Computed values

* Pt4Ag3Au5 (space group Cm): r2SCAN net magnetization 0.0 μ_B/atom
* Pd4Sb (space group P-1), (113) surface: r2SCAN surface formation energy 1.2 J/m2
* Sc2NbAlC2 (space group P6_3/mmc): revTPSS cell volume per atom 15 A^3/atom
* Sr24MoSi7O8 (space group Pm): r²SCAN+rVV10 net magnetization 0.0 μ_B/atom
* LaIn2GaN4 (space group I-42m): HSE06 theoretical energy band gap 1.6 eV
* LaSiTe3 (space group R-3): r2SCAN formation energy per atom -0.9 eV/atom
* A15 Nb3Ge (space group Pm-3n), (210) surface: r²SCAN+rVV10 surface formation energy 2.4 J/m2
* Ti33GeSi14 (space group F222): r2SCAN calculated density 4.52 g/cm3, energy above the convex hull of competing phases 33 meV per atom, cohesive energy Ec 5.30 eV/atom, density of states at the Fermi level 0.55 per eV per atom
* CaY3BiSi3O13 (space group P-3): r2SCAN formation energy per atom -3.3 eV/atom
* LaY3Hf2Ta2N10 (space group Pm): r2SCAN theoretical minimum direct band gap 0.97 eV
* RuIr2Zn9 (space group P6_3/mmc), (10-10) surface: r2SCAN surface formation energy 1.1 J/m2
* Ni30OsSi9 (space group I4/m), (211) surface: RPBE E_ads(N) from RPBE -0.48 eV, E_ads(O) from RPBE -0.07 eV, nitrogen adsorption energy minus oxygen adsorption energy calculated with the RPBE functional -0.41 eV
* Hf2As4O13 (space group P2_1), gap: G0W0: the Bethe-Salpeter equation (on r²SCAN's bands) Bethe-Salpeter binding energy Eb of the first singlet exciton 0.853 eV, offset above S1 of the lowest singlet exciton that is not optically dark 0.000 meV, energy of the lowest singlet exciton relative to the lowest triplet 966.4 meV
* chalcopyrite CdSiAs2, (102) surface: r2SCAN surface formation energy 0.7 J/m2
* Sc4Zr3Ta4C8 (space group C2/m): r2SCAN shear modulus 99 GPa, modulus of elasticity 242 GPa
* Tl2Ba21F48 (space group Cmmm): r2SCAN cell volume per atom 20 A^3/atom